hexagonal Pd₅AuIn₃ (space group #193) / LDA / D(E) averaged from about 0.4 eV below to about 0.4 eV above E_F 0.356 states/eV per atom